DFT results

RPBE ΔSCF on r2SCAN+rVV10 geometries run on Ir(111) (clean surface), surface Ir atom (bonded to H and 9 Ir, and to Si of the adsorbate; 0.2 Å above the adsorbate-free surface's top heavy atom) beside reacted SiHCl3 (split into Cl2Si (on Ir), H (on Ir) and Cl (on Ir)), at a coverage of 0.98/nm² (remark: its lab check passed, but had no case like this; other products may be lower) finished: Ir 4f7/2 core-level binding energy (CLBE, Fermi-level reference, aligned to one measured peak) = 60.77 eV, Ir 4f7/2 BE shift from the substrate signal = -0.04 eV